MoO(NH)(OH)Cl adsorbed on the Mo/N-terminated (001) surface of β-Mo₂N by rev-vdW-DF2 -> shortest bond from adsorbate Mo to surface Mo 2.69 Å, shortest bond from adsorbate Cl to surface Mo 2.50 Å, shortest bond from adsorbate N to surface Mo 2.01 Å, shortest bond from adsorbate O to surface Mo 1.97 Å, Mo-Cl bond length within the adsorbate 2.54 Å, Mo-N bond length within the adsorbate 1.90 Å
Na–Zn pair (neutral atoms, isolated), lowest electronic state found, relative to the separate atoms by scalar-relativistic ωB97M-V (remark: not checked against measurements) -> interaction energy (1 Å apart) 54.25 eV, interaction energy (1.1 Å apart) 34.54 eV, interaction energy (1.2 Å apart) 22.80 eV, interaction energy (1.3 Å apart) 15.63 eV, interaction energy (1.4 Å apart) 11.08 eV, interaction energy (1.5 Å apart) 8.091 eV
a-InGaZnO₄ with a surface OH coverage of 6.9 per nm², reaction [C6H6N]* + MoO2Cl2 → Cl* + [C6H6N]MoO2Cl at a full inhibitor layer of aniline (bound by aniline + OH* → C6H6N* + H2O; 4.3 per nm²), less one molecule per cell,, 1.16 nm² cell by rev-vdW-DF2//r²SCAN+rVV10 (remark: not checked against measurements; one patch of a glass that a learned potential made; the slab has a lower form) -> reaction energy (from the separated reactants to the separated products) 0.86 eV
the gas-phase ion-pair formation e⁻ + SiMe2Cl2 → SiMeCl2⁺ + CH3⁻ + e⁻ by PBE0-D3(BJ)//ωB97X-D3(BJ) (remark: not checked against measurements) -> thermochemical threshold energy at 0 K 11.23 eV